Simulation summary

Within r2SCAN-D4//ωB97X-D3(BJ), gaseous IrMe(CO) (name: carbonyl(methyl)iridium) (remark: not checked against measurements; includes a large, rough spin-orbit shift) is found to have an adiabatic electron affinity of 2.06 eV.

gaseous B(tBu)Cl2 (name: (tert-butyl)dichloroborane) was studied in B2GP-PLYP-D3(BJ)//ωB97X-D3(BJ) (remark: not checked against measurements), where its adiabatic electron affinity equals 0.16 eV and its anion vertical detachment energy equals 1.21 eV.

gaseous CF2CF2CN was studied in ωB97M-V//ωB97X-D3(BJ) (remark: not checked against measurements), where its adiabatic electron affinity equals 2.38 eV.

gaseous Y(SMe)2 (name: bis(methanethiolato)yttrium) was studied in ωB97M-V//ωB97X-D3(BJ) (remark: not checked against measurements), where its adiabatic electron affinity (the anion is rearranged) equals 1.09 eV.

gaseous SiHFCl (name: chlorofluorosilyl radical) was studied in PBE0-D3(BJ)//ωB97X-D3(BJ) (remark: this method's mean absolute error is over its lab check's limit), where its adiabatic electron affinity equals 1.95 eV.

Within PBE0-D3(BJ)//ωB97X-D3(BJ), gaseous HfF4(NHMe2) (name: (dimethylamine)tetrafluorohafnium) (remark: not checked against measurements; the ion is at best metastable; a dipole-bound anion wouldn't show in this basis) is found to have an adiabatic electron affinity of -0.26 eV.

Within B2GP-PLYP-D3(BJ)//ωB97X-D3(BJ), gaseous MnI(CO)4 (name: tetracarbonyliodomanganese) (remark: not checked against measurements; spin-contaminated) is found to have an adiabatic electron affinity of 2.20 eV.

Within PBE0-D3(BJ)//ωB97X-D3(BJ), gaseous Rh(cod) (name: (1,5-cyclooctadiene)rhodium) (remark: not checked against measurements; a ground state's spin is unsure) is found to have an adiabatic electron affinity of -0.02 eV and an anion vertical detachment energy of 0.26 eV.

Within ωB97M-V//ωB97X-D3(BJ), gaseous Si(nPr)F2 (name: difluoro(propyl)silicon) is found to have an adiabatic electron affinity of 1.76 eV.

gaseous TeO2 (name: tellurium dioxide) was studied in r2SCAN-D4//ωB97X-D3(BJ) (remark: this method's mean absolute error is over its lab check's limit), where its adiabatic electron affinity equals 2.25 eV.

gaseous CH3SO was studied in ωB97M-V//ωB97X-D3(BJ) (remark: not checked against measurements), where its adiabatic electron affinity equals 0.97 eV.

Within r2SCAN-D4//ωB97X-D3(BJ), gaseous IrMeF (name: fluoro(methyl)iridium) (remark: not checked against measurements; includes a large, rough spin-orbit shift; a ground state's spin is unsure) is found to have an adiabatic electron affinity (the anion is rearranged) of 2.29 eV.